According to DFT-r2SCAN, AsPdY [P-6m2, hexagonal] has an E_form of -1.29 eV per atom.
According to HSEsol, AgAuHf₈Ir₂ [I4/mmm, tetragonal] has a computed bandgap of 0.00 eV.
According to DFT-r2SCAN, Mg2Zn2TeS3 [Cm] has a CBM effective mass of 0.23 m_0.
According to DFT-PBEsol, F₆Mg₂Sr [P-31m, trigonal] has an E_form of -3.69 eV per atom.
According to DFT-PBEsol, TaTi3CN [Imm2] has an E_form of -1.00 eV per atom.
At the DFT-PBEsol level, Pt₂ScZn [I4/mmm, tetragonal] (-1.5% strain applied along the [100] axis) shows a V/N of 15.3 Å3/atom.
At the DFT-r2SCAN level, F₆SrTh [Fm-3m, cubic] shows a V/N of 25.2 Å3/atom.
At the PET-OMat-S (machine-learned potential) level, Mg₆SeTe₅ [R3, rhombohedral] ((10-10) biaxial strain, ε∥ = +3%, ε⊥ = 0) shows a wavenumber of the lowest-lying optical phonon at the Brillouin zone centre (negative if imaginary) of 44.69 cm-1.
At the GW (G0W0 from r²SCAN) level, ordered Hg₀.₄Zn₀.₆S [R3m, rhombohedral] shows a computed bandgap of 1.49 eV.
According to DFT-HSE06, ordered Mg₀.₂Zn₀.₈Se [R3m, rhombohedral] has a computed smallest direct gap of 2.537 eV.
According to PBE0, BeK₂P₂Rb₂ [R-3m, rhombohedral] has a V/N of 34.4 Å3/atom.
At the DFT-r2SCAN level, IrLaNi [P-6m2, hexagonal] shows an E_form of -0.54 eV per atom.
According to PET-MAD-S 1.6 (machine-learned potential), Mg2AsP7 [P1] (+2% biaxial strain in the (001) plane, other dimensions held) has a wavenumber of the lowest-lying optical phonon at the Brillouin zone centre (negative if imaginary) of 97.09 cm-1.
According to DFT-r2SCAN, In₇P₆Sb [R3m, rhombohedral] (strained +1.5% in shear between [1-100] and [11-20]) has a wavenumber of the lowest-lying optical phonon at the Brillouin zone centre (negative if imaginary) of 25.86 cm-1.
At the r²SCAN+rVV10 level, PtS₃Se₃Sn₂ [P3m1, trigonal] (-2.4% strain applied along the [0001] axis) shows a computed smallest direct gap of 1.436 eV.
At the PET-OMAD-S (machine-learned potential) level, Al₂RhRu₂Ti [Cmmm, orthorhombic] shows a wavenumber of the lowest-lying optical phonon at the Brillouin zone centre (negative if imaginary) of 135.8 cm-1.
At the PET-OMat-S (machine-learned potential) level, Co₅MnP [P4/mmm, tetragonal] shows a V/N of 10.8 Å3/atom.
At the MS-B86bl level, Al₂InNSb₂ [Cm, monoclinic] shows a near-Fermi-level density of states (DOS, window half-width ≈ 0.2 eV) of 0.220 states/eV per atom.
According to DD-RSH-CAM+SOC, AsK₂O₈PSr₂ [Amm2, orthorhombic] (using the Sr₂Ag₂AsPO₈ cell parameters) has a computed bandgap of 8.73 eV.
According to DFT-r2SCAN, ZrAuAl [P-6m2] has a density of 9.447 g/cm^3, an average nearest-neighbor distance of 2.714 Å, a cell parameter a of 4.424 Å, a unit-cell parameter c of 3.268 Å and an average distance from the Zr site to its 14 nearest neighbors of 3.066 Å.
At the DFT-HSE06 level, ordered GaP₀.₆Sb₀.₄ [I-4m2, tetragonal] (using the In₅P₃Sb₂ cell parameters) shows a computed bandgap of 0.00 eV.
At the DFT-r2SCAN level, ZrIn2Ga [I4/mmm] (at 1 GPa) shows a (V − V0)/V0 of -1.048 %.
According to DSH, Li3VS3Se [R3m] has a computed bandgap of 4.76 eV.
According to rVV10, Bi₄S₃Sb₂ [P-3m1, trigonal] has a wavenumber of the lowest-lying optical phonon at the Brillouin zone centre (negative if imaginary) of -53.75 cm-1.
According to DFT-r2SCAN, rock-salt CaSe [Fm-3m] has a Poisson's ratio (Voigt–Reuss–Hill average) of 0.218, an aggregate compressional wave velocity VP of 5.161 km s⁻¹, a vt (polycrystal) of 3.097 km s⁻¹ and a Debye temperature (elastic) of 343.3 K.
At the DFT-PBEsol level, CuNi2Si [P4/mmm] shows a near-Fermi-level density of states (DOS, window half-width ≈ 0.4 eV) of 0.507 states/eV per atom, a polycrystalline shear modulus in the Voigt-Reuss-Hill approximation of 93.26 GPa, a VRH Young's modulus of 244.8 GPa, a highest Γ-point phonon frequency of the simulation cell of 331.0 cm-1, a Poisson's ratio (Voigt–Reuss–Hill average) of 0.312 and an aggregate compressional wave velocity VP of 6.492 km s⁻¹.
At the vdW-DF2 level, Ga₃N₇Sc₄ [R-3m, rhombohedral] shows a computed bandgap of 0.48 eV.
According to Stillinger-Weber (force field), Zn5S4Te [Imm2] has a Debye temperature (elastic) of 317.0 K.
At the DFT-PBEsol level, InO₂Y [P6₃/mmc, hexagonal] shows a near-Fermi-level density of states (DOS, window half-width ≈ 0.2 eV) of 0.204 states/eV per atom, a polycrystalline shear modulus in the Voigt-Reuss-Hill approximation of 37.10 GPa, a VRH Young's modulus of 100.1 GPa, an elastic stiffness c11 of 151.4 GPa, an elastic stiffness c12 of 72.16 GPa and an elastic stiffness c13 of 81.04 GPa.
According to mBEEF, NbW2MoC4 [Cmm2] has a V/N of 10.5 Å3/atom.
According to DFT-r2SCAN, NiAs-type CuSn [P6₃/mmc, hexagonal] ((10-10) biaxial strain, ε = -1.2%) has a near-Fermi-level density of states (DOS, window half-width ≈ 0.2 eV) of 0.313 states/eV per atom, an average Fermi velocity of 11.94 10⁵ m/s, a strain energy of 1.908 meV atom⁻¹ and a ⟨σ∥⟩ (tension positive) of -1.559 GPa.
According to DFT-HSE06, La₂MgO₆V [R-3, rhombohedral] has a computed bandgap of 2.79 eV.